{"formula": "TiV2O7", "sg": "R-3", "xc": "r2SCAN+U+rVV10", "bulk elastic modulus [GPa]": 26}
{"formula": "FeO", "sg": "Ama2", "lab value": "FeO (wüstite, Fm-3m): bulk modulus = 157 GPa (adiabatic, nonstoichiometric oxide)", "xc": "r2SCAN+U", "bulk elastic modulus [GPa]": 160}